Computed values

Formula	Symmetry	Case	Theory	Result
Cu$_{3}$Sn	P6$_{3}$/mmc, No. 194	tungsten on the tin site ($\mathrm{W_{Sn}}$), 25% W doping	r2SCAN meta-GGA	density of states within about 0.4 eV of the Fermi level 0.398 states/eV per atom
HBiSe2O6	-	neutral Se vacancy (site 1 of 2) in a sheet, 30-atom cell, from the pure elements	r²SCAN+D3(BJ)	formation energy 3.48 eV